- Mg6Pd2AlGa in Pmm2, +1% uniaxial strain along [010], other dimensions held: DFT-r2SCAN (remark: doubtful) strain energy per atom 0.465 meV/atom
- Al2B3As3Sb2 in Imm2, uniaxial strain ∥ [010]: +1%: PET-OMat-S (machine-learned potential) strain energy per atom 0.743 meV/atom, uniaxial stress σ (positive in tension) 1.222 GPa
- zinc metasilicate (ZnSiO3) in Ibam, uniaxial strain ∥ [001]: -2%: DFT-PBEsol strain energy per atom 3.090 meV/atom, uniaxial stress σ (positive in tension) -3.497 GPa
- NbO in Pm-3m, +4.5% shear strain between [001] and [110]: PET-MAD-S 1.6 (machine-learned potential) strain energy per atom 6.591 meV/atom, stress in shear 3.803 GPa
- Sb2AsS2 in C2/m, (001) plane strained biaxially by +2.25%, remaining dimensions unchanged: r2SCAN+D3(BJ) strain energy per atom 6.597 meV/atom, average of the two in-plane principal stresses (tension taken as positive) 1.804 GPa
- RbYIn2Br6 in R3, (10-10) plane strained biaxially by +1.6%, remaining dimensions unchanged: DFT-r2SCAN strain energy per atom 1.244 meV/atom, average of the two in-plane principal stresses (tension taken as positive) 0.351 GPa
- Ti4Mo3 in C2/m, (100) in-plane biaxial strain of +3%: EAM (force field) strain energy per atom 25.98 meV/atom, average of the two in-plane principal stresses (tension taken as positive) 7.943 GPa
- Pt3SSe3Te2 in Cm, (001) in-plane biaxial strain of +1%: PET-OMat-S (machine-learned potential) strain energy per atom 1.891 meV/atom, average of the two in-plane principal stresses (tension taken as positive) 1.321 GPa
- Sc2Hg3Sb4 in P-43m, +3.6% uniaxial strain along [110]: DFT-PBEsol strain energy per atom 3.474 meV/atom, uniaxial stress σ (positive in tension) 1.051 GPa
- In2PAs in Pm, +1.5% biaxial strain in the (100) plane, other dimensions held: DFT-r2SCAN strain energy per atom 5.452 meV/atom, average of the two in-plane principal stresses (tension taken as positive) 2.121 GPa
- TiNbN2 in P4/mmm, +0.8% biaxial strain in the (001) plane: PET-MAD-S 1.6 (machine-learned potential) strain energy per atom 2.481 meV/atom, average of the two in-plane principal stresses (tension taken as positive) 4.774 GPa
- Cs2ScI5 in P4/mmm, uniaxial strain ∥ [001]: -1.5%: DFT-PBEsol strain energy per atom 1.192 meV/atom, uniaxial stress σ (positive in tension) -0.525 GPa